{"compound": "ordered Ga₁.₅Al₀.₅O₃", "space_group": "Cm, #8", "system": "-0.8% (100) biaxial strain", "method": "PBE", "cell parameter a [angstrom]": 12.48, "unit cell dimension b [angstrom]": 3.032, "lattice parameter c [angstrom]": 5.780, "D_calc [g/cm³]": 5.181, "mean nearest-neighbor separation [angstrom]": 1.850, "shortest Ga nearest-neighbour distance [angstrom]": 1.839}